Simulation summary

Formula, Space group, System, Method, Remark, Result
Al3 Ta1, "I4/mmm, #139", "D022 structure, shear on the (001) plane in the [010] direction, remaining stresses relaxed to zero", r2SCAN, -, shear stress based on instantaneous area at a shear strain γ of 1.4% 1.64 GPa; shear stress based on instantaneous area at a shear strain γ of 3.5% 4.07 GPa; shear stress based on instantaneous area at a shear strain γ of 7% 7.93 GPa; shear stress based on instantaneous area at a shear strain γ of 10.5% 11.4 GPa; shear stress based on instantaneous area at a shear strain γ of 14% 14.3 GPa; shear stress based on instantaneous area at a shear strain γ of 17.5% 16.5 GPa
CH3I* → CH3* + I* on Pt(111), -, -, RPBE//rev-vdW-DF2, -, "activation energy from the adsorbed reactant 0.86 eV; apparent activation barrier, referenced to the gas-phase reactant 0.60 eV"
wurtzite GaN, -, "manganese-vacancy pair (Mn_Ga–V_N), charge +3, spin 2, about Cs symmetry, nucleus: N with 1 Mn at 1.91 Å and 3 Ga at 1.97 to 1.99 Å, 1.91 Å from the atom with the most spin", r²SCAN on HSE06 geometries, in a test radical the isotropic part was over 25% off the all-electron value, a_iso(¹⁴N) -1.70 MHz; ¹⁴N anisotropic hyperfine constant b (A∥ = a + 2b) -1.50 MHz
one additional He atom incorporated in an amorphous Ti37Al27C36 matrix, -, "one cell, migration-limiting saddle on the easiest endless route, neighbours Ti 1.80 Å, Al 2.16 Å, Al 2.36 Å, zero-point energy not included", RPBE on rescaled r²SCAN geometries, not checked against measurements; for H in metallic glasses such barriers are mostly above the measured ones; a learned potential made the glass, "EP per atom, from He gas 2.98 eV; activation barrier for diffusion 1.26 eV"
zinc-blende SiGe, -, "palladium-for-silicon substitution, an ordered alloy, charge -2, atom: Ge with 3 Si at 2.35 to 2.40 Å and 1 Pd at 2.39 Å, 2.4 Å from the defect", r²SCAN ΔSCF, such values missed their lab check; the ground state's spin is unsure; one k-point can split like atoms by about 0.3 eV, Ge 2p core-level binding energy shift from the defect-free crystal -1.26 eV; initial-state contribution to the Ge 2p core-level shift relative to the perfect crystal -1.15 eV; final-state contribution to the Ge 2p core-level shift relative to the perfect crystal -0.11 eV
hydroxylated cubic bixbyite In2O3(111) with 3.4 bridging OH groups per nm², -, "reaction OH* + phenol → OPh* + H2O (surface group's replacement), surface supercell of 1.78 nm²", rev-vdW-DF2//r²SCAN+rVV10, not checked against measurements; no saddle was found; the barrier from the intact adsorbed state is unknown; the product isn't quite the equation's, "energetic span of the reaction path, desorption included (largest rise from any state to a later one) 1.01 eV"
rock salt Zn0.67Mg0.33O with Y on 12.5% of the cation sites and compensating vacancies on 6.25% of the cation sites, -, "stress-free, one quasi-random Zn23Mg16Y6O48 cell", HSE06 on r²SCAN+rVV10 geometries, the same calculation in r2SCAN+rVV10 missed its lab check, total energy relative to the wurtzite structure 10.4 meV per formula unit
an O vacancy near the interface of amorphous SiO2 on amorphous InGaZnO4 (model 2), -, 1.7 Å into the amorphous SiO2 from interface 1, TASK, one site in one model; includes a wider rearrangement of the stack; the same calculation in HSE06 missed its lab check, +2/0 CTL referenced to the VBM of amorphous InGaZnO4 1.42 eV
the gas-phase dissociative ionization e⁻ + MgH(NiPr2) → MgH + NiPr2⁺ (rearranged) + 2 e⁻, -, -, ωB97M-V//ωB97X-D3(BJ), not checked against measurements, thermochemical reaction threshold ΔE(0 K) 7.74 eV
SiH2Cl2 adsorbed on Si-terminated MnP-type RhSi(011) (axes b < a < c) precovered with 4.4 PF3 per nm², -, A = 1.58 nm², r²SCAN+rVV10//rev-vdW-DF2, the same calculation in rev-vdW-DF2 missed its lab check on clean surfaces; an adsorbed state may be short-lived, ΔE_ads relative to the clean surface (positive = weaker adsorption) 0.18 eV
reaction CO* → C* + O* on Si-terminated NbSi2(10-12) precovered with 13.7 Si per nm², -, A = 1.53 nm², harmonic transition-state theory on RPBE//rev-vdW-DF2, the surface itself rearranges; the layer has a lower arrangement that the search missed, log10 kf(200 °C) in s⁻¹ 4.8; log10 kf(300 °C) in s⁻¹ 6.3; log10 kf(400 °C) in s⁻¹ 7.3
amorphous Ga-Zn-O with Ga:Zn = 1:5, -, "O atom (neighbours Zn at 1.93 Å (which has 3 O), Zn at 1.97 Å (4 O), Zn at 2.01 Å (4 O), Zn at 2.02 Å (4 O); 2.79 Å from the defect) at an O vacancy (charge 0; the missing O was bonded to 5 Zn; nearest metals Zn at 1.9 Å, Zn at 2.0 Å, Zn at 2.1 Å, Zn at 2.4 Å and Zn at 2.6 Å)", r²SCAN with half a core hole, such values missed their lab check; a learned potential made the glass, change in oxygen K-edge X-ray absorption onset energy from that of the same atom without the defect -0.21 eV; O K-edge XAS centroid shift vs. the same atom in the defect-free structure -0.15 eV